Simulation summary

With r2SCAN, we obtain for ZnS in P63mc (wurtzite, uniaxial tension along [10-10], all other stress components relaxed) a lateral strain in the [-12-10] direction at 1% elongation of -0.4 %, a lateral strain in the [-12-10] direction at 2.5% elongation of -0.9 %, a lateral strain in the [-12-10] direction at 5% elongation of -1.7 %, a lateral strain in the [-12-10] direction at 7.5% elongation of -2.4 %, a lateral strain in the [-12-10] direction at 10% elongation of -3.0 % and a lateral strain in the [-12-10] direction at 12.5% elongation of -3.5 %.

Calculations on an ordered alloy with Os on 1 of 16 Mo sites in Mo in Im-3m (neutral Mo15Os cell of symmetry Pm-3m, in tension along [100], other stresses relaxed) with r2SCAN yield a transverse strain perpendicular to the loading direction and to [010] at 12.5% tensile strain of -3.5 %, a transverse strain perpendicular to the loading direction and to [010] at 13.8% tensile strain of -4.0 % and a transverse strain perpendicular to the loading direction and to [010] at 15% tensile strain of -4.6 %.

With r2SCAN, we obtain for an ordered alloy with Bi on 1 of 16 W sites in W in Im-3m (neutral W15Bi cell of symmetry Pm-3m, in tension along [100], other stresses relaxed) a lateral strain in the [010] direction at 1% elongation of -0.3 %, a lateral strain in the [010] direction at 2.5% elongation of -0.8 %, a lateral strain in the [010] direction at 5% elongation of -1.6 %, a lateral strain in the [010] direction at 7.5% elongation of -2.3 %, a lateral strain in the [010] direction at 10% elongation of -3.1 % and a lateral strain in the [010] direction at 12.5% elongation of -4.0 %.

Calculations on SnS2 in P-3m1 (1T, tension along [0001], other stresses relaxed) with r2SCAN+rVV10 yield a transverse strain perpendicular to the loading direction and to [2-1-10] at 10% tensile strain of -0.3 %, a transverse strain perpendicular to the loading direction and to [2-1-10] at 11.2% tensile strain of -0.3 %, a transverse strain perpendicular to the loading direction and to [2-1-10] at 12.5% tensile strain of -0.3 %, a transverse strain perpendicular to the loading direction and to [2-1-10] at 15% tensile strain of -0.3 % and a transverse strain perpendicular to the loading direction and to [2-1-10] at 17.5% tensile strain of -0.3 %.

Calculations on an ordered substitutional alloy with Sn occupying 1/8 of the Ga sites in GaAs in F-43m (F-43m Ga7SnAs8 cell, zero net charge, [111] tensile loading, transverse and shear stresses relaxed) with r2SCAN yield a transverse strain perpendicular to the loading direction and to [1-10] at 1% tensile strain of -0.3 %, a transverse strain perpendicular to the loading direction and to [1-10] at 2.5% tensile strain of -0.7 %, a transverse strain perpendicular to the loading direction and to [1-10] at 5% tensile strain of -1.2 %, a transverse strain perpendicular to the loading direction and to [1-10] at 7.5% tensile strain of -1.6 %, a transverse strain perpendicular to the loading direction and to [1-10] at 10% tensile strain of -1.9 % and a transverse strain perpendicular to the loading direction and to [1-10] at 12.5% tensile strain of -2.2 %.

Calculations on IrAl3 in P63/mmc (Na3As-type, uniaxial tension along [10-10], other stress components relaxed) with r2SCAN yield a transverse strain perpendicular to the loading direction and to [-12-10] at 13.1% tensile strain of -0.3 %, a transverse strain perpendicular to the loading direction and to [-12-10] at 13.4% tensile strain of -0.2 %, a transverse strain perpendicular to the loading direction and to [-12-10] at 13.8% tensile strain of -0.1 % and a transverse strain perpendicular to the loading direction and to [-12-10] at 15% tensile strain of 0.2 %.

With r2SCAN, we obtain for BaTiO3 in P4mm (tetragonal perovskite cell, [111] tension, otherwise stress-free) (remark: in r2SCAN the structure is unstable, or nearly so, even before it's strained) a transverse strain perpendicular to the loading direction and to [1-10] at 8.1% tensile strain of -2.0 %.

With r2SCAN, we obtain for KTaO3 in Pm-3m (cubic perovskite, [111] uniaxial-stress tensile loading, transverse and shear stresses relaxed) (remark: run without spin, though a magnetic state lies lower at the highest stress; past the first instability in r2SCAN) a transverse strain perpendicular to the loading direction and to [1-10] at 15% tensile strain of -3.6 %, a transverse strain perpendicular to the loading direction and to [1-10] at 17.5% tensile strain of -4.0 %, a transverse strain perpendicular to the loading direction and to [1-10] at 20% tensile strain of -4.5 %, a transverse strain perpendicular to the loading direction and to [1-10] at 22.5% tensile strain of -4.8 %, a transverse strain perpendicular to the loading direction and to [1-10] at 25% tensile strain of -5.2 % and a transverse strain perpendicular to the loading direction and to [1-10] at 27.5% tensile strain of -5.4 %.

With r2SCAN, we obtain for SiO2 in P41212 (tetragonal α-cristobalite, [001] tension, other five stress components relaxed) (remark: past the peak, where the crystal may have given way; past the first instability in r2SCAN) a lateral strain in the [100] direction at 52.5% elongation of -8.3 %.

With PBEsol, we obtain for Co in P63/mmc (under a constant hydrostatic pressure of 4 GPa, in tension along [0001], other stresses relaxed, stress and strain counted from the hydrostatic state) (remark: past the first instability in PBEsol) a transverse strain perpendicular to the loading direction and to [2-1-10] at 27.5% tensile strain of -3.4 %, a transverse strain perpendicular to the loading direction and to [2-1-10] at 30% tensile strain of -3.6 %, a transverse strain perpendicular to the loading direction and to [2-1-10] at 32.5% tensile strain of -3.8 % and a transverse strain perpendicular to the loading direction and to [2-1-10] at 35% tensile strain of -3.8 %.

With r2SCAN, we obtain for ZrN in Fm-3m (stretched along [111], otherwise unconstrained) a lateral strain in the [1-10] direction at 1% elongation of -0.3 %, a lateral strain in the [1-10] direction at 2.5% elongation of -0.7 %, a lateral strain in the [1-10] direction at 5% elongation of -1.3 %, a lateral strain in the [1-10] direction at 7.5% elongation of -1.9 %, a lateral strain in the [1-10] direction at 10% elongation of -2.4 % and a lateral strain in the [1-10] direction at 12.5% elongation of -2.8 %.

With r2SCAN, we obtain for an ordered substitutional alloy with Si occupying 1/8 of the In sites in InP in F-43m (F-43m In7SiP8 cell, zero net charge, [111] tensile loading, transverse and shear stresses relaxed) a transverse strain perpendicular to the loading direction and to [1-10] at 1% tensile strain of -0.3 %, a transverse strain perpendicular to the loading direction and to [1-10] at 2.5% tensile strain of -0.8 %, a transverse strain perpendicular to the loading direction and to [1-10] at 5% tensile strain of -1.4 %, a transverse strain perpendicular to the loading direction and to [1-10] at 7.5% tensile strain of -1.9 %, a transverse strain perpendicular to the loading direction and to [1-10] at 10% tensile strain of -2.4 % and a transverse strain perpendicular to the loading direction and to [1-10] at 12.5% tensile strain of -2.6 %.

Calculations on ZrO2 in P21/c (baddeleyite structure, axes a < b < c, β = 99°, in tension along [010], other stresses relaxed) with r2SCAN yield a lateral strain in the [100] direction at 1% elongation of -0.5 %, a lateral strain in the [100] direction at 2.5% elongation of -1.2 %, a lateral strain in the [100] direction at 5% elongation of -2.2 %, a lateral strain in the [100] direction at 7.5% elongation of -3.3 %, a lateral strain in the [100] direction at 8.8% elongation of -3.7 % and a lateral strain in the [100] direction at 10% elongation of -4.2 %.

Calculations on Rh in Fm-3m (stretched along [211], otherwise unconstrained) with r2SCAN (remark: run without spin, though a magnetic state lies lower at the highest stress) yield a transverse strain perpendicular to the loading direction and to [01-1] at 1% tensile strain of -0.2 %, a transverse strain perpendicular to the loading direction and to [01-1] at 2.5% tensile strain of -0.5 %, a transverse strain perpendicular to the loading direction and to [01-1] at 5% tensile strain of -1.1 % and a transverse strain perpendicular to the loading direction and to [01-1] at 7.5% tensile strain of -1.6 %.

With r2SCAN, we obtain for TaAl3 in I4/mmm (D022 structure, under a constant hydrostatic pressure of 4 GPa, in tension along [001], other stresses relaxed, stress and strain counted from the hydrostatic state) (remark: past the first instability in r2SCAN) a lateral strain in the [100] direction at 17.5% elongation of -1.7 %, a lateral strain in the [100] direction at 20% elongation of -1.8 %, a lateral strain in the [100] direction at 22.5% elongation of -2.0 %, a lateral strain in the [100] direction at 25% elongation of -2.1 %, a lateral strain in the [100] direction at 27.5% elongation of -2.2 % and a lateral strain in the [100] direction at 30% elongation of -2.3 %.

Calculations on GaN in F-43m (stretched along [100], otherwise unconstrained) with r2SCAN yield a transverse strain perpendicular to the loading direction and to [010] at 1% tensile strain of -0.3 %, a transverse strain perpendicular to the loading direction and to [010] at 2.5% tensile strain of -0.8 %, a transverse strain perpendicular to the loading direction and to [010] at 5% tensile strain of -1.6 %, a transverse strain perpendicular to the loading direction and to [010] at 7.5% tensile strain of -2.3 %, a transverse strain perpendicular to the loading direction and to [010] at 10% tensile strain of -3.0 % and a transverse strain perpendicular to the loading direction and to [010] at 12.5% tensile strain of -3.5 %.

Calculations on an ordered alloy with Mg on 1 of 16 Ru sites in Ru in P63/mmc (neutral Ru15Mg cell of symmetry P-6m2, in tension along [0001], other stresses relaxed) with r2SCAN (remark: run without spin, though a magnetic state lies lower at the highest stress) yield a lateral strain in the [2-1-10] direction at 15% elongation of -2.8 %, a lateral strain in the [2-1-10] direction at 17.5% elongation of -3.2 % and a lateral strain in the [2-1-10] direction at 20% elongation of -3.6 %.

With r2SCAN, we obtain for AlAs in F-43m (constant hydrostatic P = −2 GPa, tension ∥ [100], other σ_ij relaxed, σ and ε referenced to the state under P alone) a lateral strain in the [010] direction at 15% elongation of -3.2 %, a lateral strain in the [010] direction at 17.5% elongation of -3.5 %, a lateral strain in the [010] direction at 20% elongation of -3.7 %, a lateral strain in the [010] direction at 22.5% elongation of -3.8 %, a lateral strain in the [010] direction at 25% elongation of -3.9 % and a lateral strain in the [010] direction at 27.5% elongation of -3.9 %.

With r2SCAN, we obtain for AlN in F-43m (stretched along [100], otherwise unconstrained) a lateral strain in the [010] direction at 15% elongation of -3.6 %, a lateral strain in the [010] direction at 17.5% elongation of -3.9 % and a lateral strain in the [010] direction at 20% elongation of -4.2 %.

Calculations on Be in P63/mmc (stretched along [10-10], otherwise unconstrained) with r2SCAN yield a transverse strain perpendicular to the loading direction and to [-12-10] at 15% tensile strain of -1.2 %, a transverse strain perpendicular to the loading direction and to [-12-10] at 17.5% tensile strain of -1.4 %, a transverse strain perpendicular to the loading direction and to [-12-10] at 20% tensile strain of -1.6 %, a transverse strain perpendicular to the loading direction and to [-12-10] at 22.5% tensile strain of -1.8 %, a transverse strain perpendicular to the loading direction and to [-12-10] at 25% tensile strain of -2.0 % and a transverse strain perpendicular to the loading direction and to [-12-10] at 27.5% tensile strain of -2.3 %.

With r2SCAN, we obtain for Hf in P63/mmc (stretched along [2-1-10], otherwise unconstrained) a transverse strain perpendicular to the loading direction and to [0001] at 1% tensile strain of -0.3 %, a transverse strain perpendicular to the loading direction and to [0001] at 2.5% tensile strain of -0.8 %, a transverse strain perpendicular to the loading direction and to [0001] at 5% tensile strain of -1.6 %, a transverse strain perpendicular to the loading direction and to [0001] at 6.2% tensile strain of -2.2 %, a transverse strain perpendicular to the loading direction and to [0001] at 6.9% tensile strain of -2.5 % and a transverse strain perpendicular to the loading direction and to [0001] at 7.5% tensile strain of -2.7 %.

Calculations on SrF2 in Fm-3m (C1 (fluorite) structure, fully relaxed tensile deformation in the [111] direction) with r2SCAN yield a lateral strain in the [1-10] direction at 15% elongation of -3.5 %, a lateral strain in the [1-10] direction at 17.5% elongation of -3.8 % and a lateral strain in the [1-10] direction at 20% elongation of -4.1 %.

Calculations on WSe2 in P63/mmc (2H polytype, in tension along [10-10], other stresses relaxed) with r2SCAN+rVV10 yield a lateral strain in the [-12-10] direction at 1% elongation of -0.2 %, a lateral strain in the [-12-10] direction at 2.5% elongation of -0.5 %, a lateral strain in the [-12-10] direction at 5% elongation of -0.9 %, a lateral strain in the [-12-10] direction at 7.5% elongation of -1.3 %, a lateral strain in the [-12-10] direction at 10% elongation of -1.7 % and a lateral strain in the [-12-10] direction at 12.5% elongation of -2.1 %.

Calculations on AlP in F-43m (stretched along [100], otherwise unconstrained) with r2SCAN yield a lateral strain in the [010] direction at 15% elongation of -3.7 %, a lateral strain in the [010] direction at 17.5% elongation of -4.1 %, a lateral strain in the [010] direction at 20% elongation of -4.4 %, a lateral strain in the [010] direction at 22.5% elongation of -4.7 %, a lateral strain in the [010] direction at 25% elongation of -4.8 % and a lateral strain in the [010] direction at 27.5% elongation of -4.9 %.

With r2SCAN, we obtain for an ordered alloy with Sb on 1 of 16 Ge sites in Ge in Fd-3m (neutral Ge15Sb cell of symmetry R3m, in tension along [111], other stresses relaxed) a transverse strain perpendicular to the loading direction and to [1-10] at 15% tensile strain of -2.0 %, a transverse strain perpendicular to the loading direction and to [1-10] at 17.5% tensile strain of -2.1 %, a transverse strain perpendicular to the loading direction and to [1-10] at 20% tensile strain of -2.1 % and a transverse strain perpendicular to the loading direction and to [1-10] at 22.5% tensile strain of -1.8 %.

With r2SCAN, we obtain for WC in P-6m2 (WC-type structure, under a constant hydrostatic pressure of 8 GPa, in tension along [2-1-10], other stresses relaxed, stress and strain counted from the hydrostatic state) a lateral strain in the [0001] direction at 15% elongation of -1.8 %, a lateral strain in the [0001] direction at 17.5% elongation of -2.1 %, a lateral strain in the [0001] direction at 20% elongation of -2.3 %, a lateral strain in the [0001] direction at 22.5% elongation of -2.6 %, a lateral strain in the [0001] direction at 25% elongation of -2.8 % and a lateral strain in the [0001] direction at 27.5% elongation of -3.1 %.

Calculations on GeTe in R3m (polar rhombohedral structure, in compression along [10-10], other stresses relaxed) with r2SCAN yield a [-12-10] lateral strain at a longitudinal compressive strain of 0.8% of 0.2 %, a [-12-10] lateral strain at a longitudinal compressive strain of 2% of 0.5 %, a [-12-10] lateral strain at a longitudinal compressive strain of 4% of 1.1 %, a [-12-10] lateral strain at a longitudinal compressive strain of 6% of 1.7 % and a [-12-10] lateral strain at a longitudinal compressive strain of 8% of 2.3 %.

Calculations on VC in Fm-3m (stretched along [100], otherwise unconstrained) with r2SCAN yield a transverse strain perpendicular to the loading direction and to [010] at 1% tensile strain of -0.2 % and a transverse strain perpendicular to the loading direction and to [010] at 2.5% tensile strain of -0.4 %.

Calculations on Ti5Si3 in P63/mcm (Mn5Si3-type, uniaxial tension along [0001], other stress components relaxed) with r2SCAN (remark: run without spin, though a magnetic state lies lower at the highest stress; past the first instability in r2SCAN) yield a lateral strain in the [2-1-10] direction at 25% elongation of -3.4 % and a lateral strain in the [2-1-10] direction at 27.5% elongation of -4.0 %.

With r2SCAN, we obtain for NbN in Fm-3m (uniaxial tension along [111] superimposed on a constant hydrostatic pressure of 8 GPa, other stress components relaxed, stress and strain relative to the hydrostatic state) (remark: in r2SCAN the structure is unstable, or nearly so, even before it's strained) a lateral strain in the [1-10] direction at 11.2% elongation of -4.2 %, a lateral strain in the [1-10] direction at 12.5% elongation of -4.7 %, a lateral strain in the [1-10] direction at 15% elongation of -5.5 %, a lateral strain in the [1-10] direction at 17.5% elongation of -6.1 %, a lateral strain in the [1-10] direction at 20% elongation of -6.7 % and a lateral strain in the [1-10] direction at 22.5% elongation of -7.1 %.

Calculations on CdS in P63mc (wurtzite structure, in tension along [2-1-10], other stresses relaxed) with r2SCAN yield a lateral strain in the [0001] direction at 20% elongation of -6.5 %, a lateral strain in the [0001] direction at 20.6% elongation of -6.7 % and a lateral strain in the [0001] direction at 21.2% elongation of -6.9 %.

With r2SCAN, we obtain for RuSi in Pm-3m (uniaxial tension along [111] superimposed on a constant hydrostatic pressure of 8 GPa, other stress components relaxed, stress and strain relative to the hydrostatic state) (remark: past the first instability in r2SCAN) a transverse strain perpendicular to the loading direction and to [1-10] at 25% tensile strain of -6.3 %, a transverse strain perpendicular to the loading direction and to [1-10] at 27.5% tensile strain of -6.9 %, a transverse strain perpendicular to the loading direction and to [1-10] at 30% tensile strain of -7.4 % and a transverse strain perpendicular to the loading direction and to [1-10] at 32.5% tensile strain of -7.9 %.